Calculated properties

hybrid DFT (HSE06) predicts that a (010) surface slab of Cu1 Te1 Y2 (slab thickness of about 11 Å, indexed in the ordered cell, Te atoms nearest the surface replaced with Se) has a computed band gap of 0.00 eV.
Measurements on bulk HfGe2 (Cmcm) find a band gap of 0 eV (a metal, no gap). DFT-PBEsol predicts that ZrSi2-type HfGe2 (1 1 0) (7.3 Å thick film) has a computed band gap of 0.00 eV.